Simulation summary

Task: estimate the DFT-PBEsol result for a neutral cadmium-on-tellurium antisite (CdTe) in CdZnSeTe (R3m) (28-atom cell).
Answer: mean outward displacement of first-shell atoms from the defect site 0.050 Å and max. displacement of host atoms 0.113 Å

Task: estimate the PET-OMat-S (machine-learned potential) result for tellurium substituting for bromine (TeBr) in Li4Cl3Br (Cmmm) (1 in 4).
Answer: substitution energy E_sub 3.14 eV